According to r2SCAN+D3(BJ)-ATM, the ordered BaAgAs0.5Sb0.5(11-20) surface [P-6m2, No. 187] (4.7 Å slab) has an EA of 2.6 eV.
At the rev-vdW-DF2 level, a (010) film of Cu2SiS3 (about 11 Å thick (on the ordered crystal's own axes)) shows an EA of 4.5 eV.
According to r2SCAN, the Rb2NiH4(100) surface [I4/mmm, No. 139] (14.6 Å slab) has an EA of 1.8 eV.
At the EV93 level, a 2D form of ordered GeS0.5Se0.5 shows an EA of 2.6 eV.
According to PBEsol, the Y2S3(010) surface [Pnma, No. 62] (7.7 Å slab) has an EA of 3.9 eV.
According to r2SCAN, the ordered In0.2Ga0.2Al0.6Sb(010) surface [Imm2, No. 44] (4.4 Å slab) has an EA of 3.8 eV.
According to r2SCAN, a 2D form of ZrS2 has an EA of 5.2 eV.
At the rMS-RPBEl level, the neutral point defect Mo_{Se} (site 3 of 4) in a sheet of ordered W0.25Mo0.75SeTe (72-atom supercell) (remark: doubtful) shows an EA of 4.3 eV.
According to HSE06, the BeAg2SnTe4(100) surface [I-42m, No. 121] (12.1 Å slab) has an EA of 4.2 eV.
At the r2SCAN level, Se substituting for S in a sheet of InBiS (1 in 12) shows an EA of 3.4 eV.
According to r2SCAN, the KGaSe2(001) surface [C2/c, No. 15] (16.1 Å slab) has an EA of 2.6 eV.
At the PBEsol level, the SrGaTaO5(010) surface [C2/c, No. 15] (9.2 Å slab) shows an EA of 4.3 eV.